Calculated properties

ωB97X-D3(BJ) predicts that gaseous GeCl2(NH2) (name: amidodichlorogermanium) has an E_ZPE of 0.771 eV, a harmonic frequency of the softest vibrational mode of 126 cm-1 and a highest harmonic frequency of 3667 cm-1. PBEsol ΔSCF on r2SCAN+rVV10 geometries predicts that a surface Ti atom (bonded to 7 Si, and to O of the adsorbate; level with the adsorbate-free surface's top heavy atom) beside reacted O3 (split into 3 × O (on Si and Ti)) on bare C54-TiSi2(001) (coverage 0.64 per nm²) (remark: its lab check passed, but had no case like this; the thin slab distorts; the surface is metastable, as it has a lower form; its calibration, in a metal, may not carry over; other products may be lower) has a Ti 2p3/2 binding energy (referenced to the Fermi level, calibrated to one measured line) of 454.21 eV. LDA on r2SCAN+rVV10 geometries predicts that a freestanding ZrO2 membrane with (-101) faces and 8 cation layers, derived from the monoclinic P21/c polymorph (under -1.5% biaxial strain, clean surfaces) (remark: not checked against measurements) has a surface formation energy (mean of both faces, relative to the equally strained crystal) of 1.64 J m⁻², a formation energy from unstrained monoclinic (P21/c) bulk of 431.2 meV per cation, a relative energy of the identically strained bulk counterpart (unstrained monoclinic P21/c bulk taken as zero) of -7.0 meV per cation and a magnitude of the vacuum-level step across the film of 0.00 eV. r2SCAN gives an O atom (bonded to 1 In, 1 Ga and 1 Zn; 3.08 Å from the defect) at an O vacancy holding one H (charge -1; as H on metal; the missing O was bonded to 1 In, 1 Ga and 2 Zn; nearest metals Ga at 1.2 Å, Ga at 1.7 Å, Ga at 2.8 Å, Zn at 3.0 Å and In at 3.3 Å) in a-InGaZnO4 cooled at a rate of 3 × 10¹² K/s (remark: not checked against measurements; a learned potential made the glass; it may ionize in a larger cell; metals trap two of the electrons, and in HSE06 such forms are almost never as stable as charge +1; without the cell's charged background, about 0.2 eV higher per unit of positive charge; with the core hole its sign may differ) an initial-state oxygen 1s core-electron binding energy minus its mean value in the film without defects of -0.47 eV and an initial-state ΔBE(O 1s) vs. the same atom without the defect of -0.23 eV. RPBE//r2SCAN+rVV10 gives the reaction O-ZrCl3* + H2O + H2O → O-ZrCl2(OH)* + HCl + H2O (co-reactant's ligand exchange; following O-H* + ZrCl4 → O-ZrCl3* + HCl; the grafted Zr is bonded to one O and one OH of the surface) on α-cristobalite SiO2(101) terminated by 4.9 non-geminal single silanol groups per nm² (1.63 nm² slab cell) (remark: r2SCAN+rVV10 missed its lab check on barriers) an E_a (relative to the adsorbed state) of 0.93 eV, a transition-state energy relative to the separated reactants of 0.08 eV, a reverse barrier from the adsorbed products of 0.25 eV and an effective energy barrier including the desorption step (largest climb from any state to any later state) of 1.10 eV. r2SCAN gives a Zn atom (bonded to 4 O at 1.92 to 2.02 Å) in amorphous In-Ga-Zn oxide (In:Ga:Zn = 3:1:2) (defect-free, quenched sample 1) (remark: such values missed their lab check; a learned potential made the glass; the sign means little, as η is near 1) a ⁶⁷Zn quadrupolar coupling constant C_Q of -11.1 MHz and an EFG asymmetry parameter η of 0.90. transition-state theory on optB88-vdW//r2SCAN+rVV10 gives tetrakis(tert-butoxo)hafnium adsorbed on a full inhibitor layer of butylphosphonic acid (bound by BuPO3H2 + OH* → PC4H10O3* + H2O; 3.3 per nm²), less one molecule per cell, on amorphous HfO2 with 6.7 OH/nm² (10 Pa gas pressure, 1.19 nm² cell) (remark: not checked against measurements; crowded by its periodic images; one patch of a glass that a learned potential made; with estimated vibrations) a log10 of the equilibrium fractional coverage by the intact molecule at 250 °C, ignoring reactions of -1.6. r2SCAN gives the 36 Zn atoms in amorphous gallium-zinc oxide (1:1 Ga:Zn) (pristine, quenched model 1) (remark: not checked against measurements; a learned potential made the glass) an rms deviation of per-atom initial-state Zn 1s shifts from their mean of 0.36 eV, an initial-state min(E_B) − ⟨E_B⟩ for Zn 1s of -1.14 eV and a largest upward shift of the Zn 1s core-level binding energy from its site-averaged value (initial-state model) of 0.61 eV. B2GP-PLYP-D3(BJ)//ωB97X-D3(BJ) gives the gas-phase dissociative ionization e⁻ + SiH3(nBu) → SiH2(nBu)⁺ + H + 2 e⁻ (remark: not checked against measurements) an E_th (thermochemical, 0 K) of 10.49 eV. RPBE//r2SCAN+rVV10 gives the etch step F2(g) → F (on a further Si) + F (on the site's own Si), with the surface's Ge-Si (the named bond) parted (the first reaction of F2 near the Si-Ge back bond of (*Ge)2(*GeH)SiH) on H/Si0.5Ge0.5(100)-(2×1) at a coverage of one H on each dimer atom (at a site with one Ge that starts bonded to Si at 2.39, Si at 2.40, Si at 2.44 and Ge at 2.45 Å, 1.22 nm² cell) (remark: not checked against measurements; one random arrangement of the alloy) a reaction energy from separated reactants to product of -5.16 eV. r2SCAN on r2SCAN+rVV10 geometries gives a free-standing wurtzite (P6_3mc) GaN(10-10) slab with 6 cation layers (2×1 slab model with a 33 Å² cross section, 1 H2O added to each of its two faces) (remark: not checked against measurements) an E − E(bulk P63mc wurtzite + free H2O) at 0 K of 106.5 meV per cation. HSE06 predicts that an As dangling bond (backed by two Ga and one As) near the interface of Al2O3 on As-terminated GaAs(001) (1.6 Å into the GaAs from interface 2, the lower As-terminated (001) face of GaAs against Al2O3, total charge 0, reaction: As-H → bare As + H in a nearby bond) (remark: one path at one site in one model; a route with other bond changes is lower; the bonds that change differ from those named; not checked against measurements) has a forward activation energy of 1.25 eV and a reverse activation energy of 1.71 eV. PBEsol on rescaled r2SCAN geometries gives a free-standing 0.81 nm diameter [111] nanowire of RuAl (Pm-3m) (20 atoms per repeat, as Al10Ru10) (remark: this method missed its lab check on elements' work functions) a WF of 4.50 eV. PBEsol gives a single Ti adatom at a type-A step edge (square microfacet) of Ru(0001) (remark: the same calculation in r2SCAN+rVV10 missed its lab check on barriers) a terrace hopping barrier, upper terrace of 0.344 eV, a diffusion barrier for hopping along the lower step edge of 0.644 eV, an E_hop for descent over the step (from the upper edge) of 0.634 eV, a step-edge (Ehrlich–Schwoebel) barrier for interlayer hopping, descent saddle minus terrace saddle of 0.674 eV, an energy barrier for an adatom at the upper step edge to descend by exchange with a step-edge atom of 0.419 eV and an excess energy of the exchange-descent transition state over the terrace-diffusion transition state of 0.458 eV. BEEF-vdW on rescaled rev-vdW-DF2 geometries predicts that chlorine substituting for a single silicon atom 0.6 Å beneath the nickel-terminated (100) surface of delta-Ni2Si (chlorine atom shifts off its nominal site on relaxing, crystal axes b < a < c) (remark: the same calculation in rev-vdW-DF2 missed its lab check on pure metals; the clean slab may be magnetic) has a substitutional formation energy E_f (μ_Cl from gaseous HCl minus 1/2 H2, μ_Si from bulk solid Si) of 0.71 eV. PBEsol on r2SCAN geometries predicts that vacancy-mediated migration of Pt in ZrN (zirconium(III) nitride) (Fm-3m, #225) (occupying the N lattice site, associated with a missing N atom) (remark: the same calculation in r2SCAN missed its lab check) has a diffusion activation energy at constant vacancy concentration of 3.52 eV.